Sr3Pd3Zn (Cmcm, no. 63), (010) slab, outermost layer 2 Sr, subsurface Pd by r2SCAN => E_surf 0.6 J m-2
Al2GeTe (I-42d, no. 122), (001) slab, outermost layer a half layer of Al, subsurface GeTe by r2SCAN+rVV10 => E_surf 1.0 J m-2
Zn2P2Se6 (R-3), (10-14) surface, ending in Se (out of ZnSe2) over ZnSe (out of ZnSe2) and P by r2SCAN+rVV10 => E_surf 0.3 J m-2
YNiAl2 (Cmcm), (001) surface, ending in Al over YNi by r2SCAN => E_surf 1.8 J m-2
PbBiVO5 (C2/m, no. 12), (11-1) slab, outermost layer Pb, subsurface O by r2SCAN => E_surf 0.3 J m-2
Eu2GeB2O8 (Pbcn, no. 60), (100) slab, outermost layer O, subsurface B by r2SCAN => E_surf 1.1 J m-2
Ca2(O2)F2 (C2/m, no. 12), (110) slab, outermost layer F, subsurface Ca by r2SCAN => E_surf 0.9 J m-2
TbZn3 (Pnma, no. 62), (100) slab, outermost layer TbZn, subsurface Zn by r2SCAN => E_surf 1.4 J m-2
V10Si6C (P-31m, no. 162), (0001) slab, outermost layer a half layer of V, subsurface V3Si3 by r2SCAN => E_surf 2.4 J m-2
Rb2WCl6 (C2/m, no. 12), (20-1) slab, outermost layer RbCl3, subsurface W by r2SCAN+U+rVV10 => E_surf 0.2 J m-2
Ruddlesden-Popper distrontium stannate (I4/mmm, no. 139), (001) slab, outermost layer O, subsurface Sr by r2SCAN => E_surf 0.9 J m-2
Ba2Sb (I4/mmm, no. 139), (001) slab, outermost layer Ba, subsurface Sb by r2SCAN+rVV10 => E_surf 0.5 J m-2
Ca2PO3N (Pnma, no. 62), (100) slab, outermost layer O, subsurface Ca by r2SCAN => E_surf 1.3 J m-2
V8Ru (I4/mmm), (100) surface, ending in 3 V over V2Ru by r2SCAN => E_surf 3.0 J m-2
K2CdPb (Cmcm, no. 63), (100) slab, outermost layer K, subsurface CdPb by r2SCAN => E_surf 0.2 J m-2
Ag2TeO4 (C2/c), (10-2) surface, ending in O over O, O and 2 O by r2SCAN => E_surf 0.7 J m-2